With HSE06 on r²SCAN geometries, we obtain for an H atom (neighbours Zn at 1.60 Å (which has 3 O), Zn at 2.04 Å (5 O); nearest O at 2.55 and 2.73 Å) at interstitial H (charge -1; as H on metal; nearest metals Zn at 1.6 Å, Zn at 2.0 Å, Zn at 2.6 Å, Ga at 3.1 Å and Ga at 3.2 Å) in low-density a-InGaZnO4 (ρ = 5.53 g/cm³) (remark: such values missed their lab check, which had only other elements; a learned potential made the glass; usually not the lowest form at this charge) a C_Q (e²qQ/h) of ²H of 0.055 MHz and an electric-field-gradient (EFG) asymmetry η of 0.31.